When tetragonal TiAl3(112) on monoclinic Ta2O5(100) is calculated with r2SCAN+rVV10 with HSE06 band edges (remark: this method failed a lab check: a barrier's change between two metals on one substrate), the n-type barrier height is 0.344 eV and the p-type barrier height is 4.34 eV.